Computed values

Q: What does r2SCAN+rVV10 give for KGd2AgSe4 [Cmcm]?
A: The energy above hull is 11 meV/atom, the cohesive energy is 4.64 eV/atom and the density is 6.01 g/cm³.

Task: estimate the r2SCAN result for BaGdO3 [Imma].
Answer: nearest neighbours (Gd–O) 2.22 Å and nearest neighbours (Ba–O) 2.69 Å

Task: estimate the r2SCAN+U+rVV10 result for NaMn3Br8 [#12].
Answer: field gradient Vzz (Na) 0.17 ×10²¹ V/m², field gradient's asymmetry (Na) 0.99, quadrupole coupling size (Na) 0.423 MHz and highest NQR line (Na) 0.244 MHz

Q: What does r2SCAN give for Na3LiZr2O6 [C2/m]?
A: The mean Bader charge (Na) is 0.87 e, the mean Bader charge (Li) is 0.91 e, the mean Bader charge (Zr) is 2.59 e and the mean Bader charge (O) is -1.45 e.

Q: What does r2SCAN+rVV10 give for Hg3Tl6SeS2 [C2/m]?
A: The unscreened plasma energy of free electrons is 2.71 eV, the least unscreened plasma energy over polarisations is 2.57 eV, the lowest plasmon is 10.17 eV, the sunlight absorbed by an opaque piece is 59 %, the daylight through a 10 nm film is 29 % and the width of hyperbolic range is 0.00 eV.

Q: What does r2SCAN give for Ti10CoSnSb4 [I422]?
A: The shear modulus is 67.9 GPa, the Young's modulus is 173 GPa, the Poisson ratio is 0.27, the density is 6.63 g/cm³, the hydrostatic bulk modulus is 125 GPa and the universal anisotropy index is 0.28.

Q: What does r2SCAN give for Co2GaGe [#225] (remark: metallic, and in good metals electrons carry most of the heat)?
A: The bulk over shear modulus is 3.21, the longitudinal sound speed is 5.30 km/s, the transverse sound speed is 2.49 km/s, the mean sound speed is 2.80 km/s, the Debye temperature is 366 K and the minimum lattice thermal conductivity is 1.1 W/(m K).

Q: What does r2SCAN give for CaAu2Al [#62]?
A: The electrons per atom (filled shells, Au 5d) is 9.7, the band centre from the Fermi level (filled shells, Au 5d) is -5.12 eV, the electrons per atom (filled shells, Al 3p) is 2.8 and the band centre from the Fermi level (filled shells, Al 3p) is -3.22 eV.

Task: estimate the r2SCAN+rVV10 result for AlZrBr7 [Pc].
Answer: energy of formation -1.40 eV per atom

Task: estimate the r2SCAN+rVV10 result for Cs2MnTiTe4 [#70].
Answer: net moment 0.62 μB per atom

Task: estimate the r2SCAN+U result for SrW4O12 [#229].
Answer: site moments (W) 0.06 μB

Q: What does r2SCAN+rVV10 give for Rb2PaI5Br [#107]?
A: The sizes of spin moments (with spin-orbit coupling, Pa) is 0.90 μB.